alpha-cristobalite SiO2 (101) surface, single silanol coverage 4.9 /nm², reaction O-Ti(C5H5)(NMe2)2* + O3 → O-Ti(NMe2)2(C5H5O3)* (oxidant's insertion; following O-H* + TiCp(NMe2)3 → O-Ti(C5H5)(NMe2)2* + HNMe2; the grafted Ti is bonded to one O of the surface), lateral cell area of 1.63 nm²
functional: transition-state theory on rev-vdW-DF2//r2SCAN+rVV10
remark: not checked against measurements; a higher saddle may lie on the way; an electron probably moves on adsorption; one determinant describes ozone poorly; the surface has already gained unpaired spins
log10[k(100 °C)/s⁻¹], starting from the adsorbed state: 3.0
log10[k(200 °C)/s⁻¹], starting from the adsorbed state: 4.9
log10[k(300 °C)/s⁻¹], starting from the adsorbed state: 6.2
log10[k(400 °C)/s⁻¹], starting from the adsorbed state: 7.0

β-Si3N4(0001) with NH2 at 6.0 × 10¹⁴ cm⁻² and NH at 6.0 × 10¹⁴ cm⁻², reaction N-H* + B(OMe)3 → N-B(OMe)2* + MeOH (first ligand exchange), lateral cell size 1.50 nm²
functional: transition-state theory on HSE06-D3(BJ)//r2SCAN+rVV10
remark: r2SCAN+rVV10 missed its lab check on barriers
base-10 log of the elementary-step rate constant, in s⁻¹, from the adsorbed initial state at 100 °C: -2.8
base-10 log of the elementary-step rate constant, in s⁻¹, from the adsorbed initial state at 200 °C: 0.2
base-10 log of the elementary-step rate constant, in s⁻¹, from the adsorbed initial state at 300 °C: 2.2
base-10 log of the elementary-step rate constant, in s⁻¹, from the adsorbed initial state at 400 °C: 3.6